Calculated properties

With HSE, we obtain for the Pt interstitial (Pt_{i}) in O60La40 glass (remark: this method missed its lab check; a learned potential made the glass; often inside a band) a SD of vertical charge transition level from E_VBM across defect sites (q: +3 → +4) of 0.17 eV and a SD of vertical charge transition level from E_VBM across defect sites (q: +2 → +3) of 0.22 eV.